The etch step (*O)SiF3 + HF(g) + HF(g) → *OH + HF(g) + SiF4(g) (HF breaking the last Si-O back bond, with a second HF as the proton's relay; once the site has reacted with 1 HF) on hydroxylated α-quartz SiO<sub>2</sub>(0001) surface with a geminal silanol density of 9.7 OH/nm² (surface area of 1.44 nm² per cell) was studied in HSE06-D3(BJ)//r²SCAN+rVV10 (remark: r2SCAN+rVV10 missed its lab check on barriers; a higher saddle may lie on the way; other bonds change too; the saddle covers only a later part of the step), where its activation energy from the adsorbed state equals 0.96 eV, its transition-state energy relative to the separated reactants equals -0.04 eV and its overall energy barrier, desorption included (largest energy rise from any state to any later state) equals 0.96 eV.
The reaction N-H* + HfBr4 → N-HfBr3* + HBr (first ligand exchange) on β-Si3N4(0001) with 6.0 NH2 and 6.0 NH per nm² (1.50 nm² cell) was studied in ωB97M-V//r²SCAN+rVV10 (remark: r2SCAN+rVV10 missed its lab check on barriers; a lower path may exist), where its activation energy from the adsorbed state equals 0.85 eV.
The etch step (*Ge)GeH3 + H2O(g) → *GeH + GeH3(OH)(g) (H2O breaking the last Ge-Ge back bond) on Ge(111), with one H on each top Ge atom (1.25 nm² cell) was studied in r²SCAN+rVV10 (remark: this method missed its lab check on barriers), where its activation energy from the adsorbed state equals 1.58 eV, its transition-state energy relative to the separated reactants equals 1.44 eV, its reverse activation barrier with respect to the adsorbed final state equals 1.17 eV and its overall activation energy (maximum energy rise from any state to any later state, desorption included) equals 1.58 eV.
Within r²SCAN+rVV10, the reaction Ge2H6(g) → Ge2H5* + H* (dissociative adsorption) at the two atoms of the upper terrace's last dimer (bare Si and bare Si) on clean Si(001)-(2×1) surface with rebonded SB step edges (A = 4.73 nm² per surface cell) (remark: this method missed its lab check on barriers; the steps were kept buckled, though a level form with spins is lower in some methods) is found to have an activation energy from the adsorbed state of 0.47 eV, a transition-state energy relative to the separated reactants of -0.27 eV, an E<sub>a</sub>,rev of 2.17 eV and an energetic span of the reaction path (largest rise from any state to a later one) of 0.47 eV.
The etch step (*GeH)(*Si)2Si(OH) + H2O(g) + H2O(g) → (*GeH)(*Si)Si(OH)2 + *SiH + H2O(g) (H2O breaking the Si-Si back bond, with a second H2O as the proton's relay) on Si<sub>0.5</sub>Ge<sub>0.5</sub>(100)(2×1) with two H per dimer (one on each atom) (reactant geometry at Si: r(Si–O) = 1.66, r(Si–Si) = 2.35 and 2.36, r(Si–Ge) = 2.47 Å, scissile bond 2.36 Å, A<sub>cell</sub> = 1.22 nm²) was studied in HSE06-D3(BJ)//r²SCAN+rVV10 with a ωB97M-V cluster correction (remark: r2SCAN+rVV10 missed its lab check on barriers; one random arrangement of the alloy), where its activation energy from the adsorbed state equals 1.70 eV, its transition-state energy relative to the separated reactants equals 0.82 eV and its reverse activation barrier with respect to the adsorbed final state equals 1.72 eV.
The reaction O-H* + O-Zr(C5H5)(NMe2)2* → (O)2Zr(C5H5)(NMe2)* + HNMe2 (later ligand exchange; following O-H* + ZrCp(NMe2)3 → O-Zr(C5H5)(NMe2)2* + HNMe2; the grafted Zr is bonded to two O of the surface) on hydroxylated monoclinic HfO<sub>2</sub>(-111) with 2.3×10¹⁴ cm⁻² terminal and 2.3×10¹⁴ cm⁻² bridging OH groups (A = 1.31 nm² per surface cell) was studied in r²SCAN+rVV10 (remark: this method missed its lab check on barriers; a higher saddle may lie on the way), where its E<sub>a</sub> equals 1.22 eV, its E<sub>b</sub>,rev referenced to the adsorbed products equals 0.40 eV and its overall activation energy, largest rise from any state to a later one, with desorption included equals 1.45 eV.
The reaction Si-Si + HCl → Si-Cl + H-Si of one molecule with one Si-Si bond in a-Si:H with 10 at.% H (H<sub>12</sub>Si<sub>108</sub> model) (local geometry of one bond chosen for a low-lying saddle point: length 2.29 Å, target Si attached to 4 Si, departing Si attached to 4 Si at 62°, 111° and 138° relative to the bond) was studied in rev-vdW-DF2 on r²SCAN+rVV10 geometries (remark: barely checked against measurements; a learned potential made the glass; probably about 0.2 eV too low, to judge by coupled cluster on molecules; the attacked bond doesn't fully break), where its activation energy E<sub>a</sub> from the lowest-energy pre-reaction state at the bond equals 0.07 eV.
The reaction O-H* + Sn(OMe)4 → O-Sn(OMe)3* + MeOH (first ligand exchange) on hydroxylated bixbyite In2O3(111), with 3.4 bridging OH per nm² (1.78 nm² cell) was studied in ωB97M-V//r²SCAN+rVV10 (remark: r2SCAN+rVV10 missed its lab check on barriers; a lower path may exist; the saddle may be that of another motion), where its activation energy from the adsorbed state equals 1.28 eV, its transition-state energy relative to the separated reactants equals -2.33 eV, its E<sub>b</sub>,rev referenced to the adsorbed products equals 0.22 eV and its overall activation energy, largest rise from any state to a later one, with desorption included equals 1.83 eV.
The reaction O-H* + SiH2Cl2 → O-SiH2Cl* + HCl (first ligand exchange) on hydroxylated anatase TiO<sub>2</sub>(001) with 4.7 terminal OH/nm² (A = 1.28 nm² per surface cell) was studied in RPBE//r²SCAN+rVV10 (remark: r2SCAN+rVV10 missed its lab check on barriers; a more strongly bound state lies off this path; other bonds change too; the saddle covers only part of the step), where its activation energy from the adsorbed state equals 0.63 eV.
The reaction N-AlCl2* + NH2 → N-AlCl(NH2)* + Cl (ligand's substitution by a radical; following N-H* + AlCl3 → N-AlCl2* + HCl; the grafted Al is bonded to one N and two NH2 of the surface) on AlN(10-10), with one NH2 on each top Al and one H on each top N (0.93 nm² cell) was studied in HSE06-D3(BJ)//r²SCAN+rVV10 (remark: not checked against measurements; a barrierless path may exist), where its activation energy from the adsorbed state equals 0.53 eV, its transition-state energy relative to the separated reactants equals 0.29 eV, its reverse activation barrier E<sub>a</sub>,r with respect to the adsorbed products equals 0.78 eV and its overall activation energy (maximum energy increase from any state to any later state, including desorption) equals 1.30 eV.
Within rev-vdW-DF2//r²SCAN+rVV10, the etch step (*As)(*AsH)(*F)InF2 → the surface without it + InF3(g) (InF3 leaving; once the site has reacted with 3 HF) on (110)-oriented InAs with a clean surface (surface area of 1.57 nm² per cell) (remark: not checked against measurements; it's only for a move to another site; the saddle may be that of another motion) is found to have an E<sub>a</sub> of 0.63 eV, a reverse barrier from an intermediate of 0.59 eV and an overall energy barrier, desorption included (largest energy rise from any state to any later state) of 2.11 eV.